Computed values

1. O vacancy close to the interface between SiO₂ and 4H-SiC(112̄0), 2.2 Å deep in the a-SiO₂ layer measured from interface 2, bonded to 2 Si: HSE06 (remark: one site in one model; one charge is only metastable; this method missed its lab check; includes rebonding) vertical +1 → 0 trap level referenced to the VBM of 4H-SiC 3.15 eV, E_rel (q: +1 → 0, after the vertical transition) 4.56 eV, ΔQ between the relaxed geometries of charge states +1 and 0 9.4 amu^½ Å